Computed values

low-density amorphous InGaZnO₄ (5.24 g/cm³), O atom (neighbours Zn at 1.90 Å (which has 4 O), Ga at 1.92 Å (4 O), Zn at 2.02 Å (4 O), Zn at 2.04 Å (4 O)), quenched structure 7, no defects, broadening of 1 eV, energy axis shifted so the ZnO peak matches experiment by r2SCAN with a full core hole (remark: not checked against measurements; a learned potential made the glass) -> peak cross-section of the O K-edge absorption (the only peak) 1.22 Mb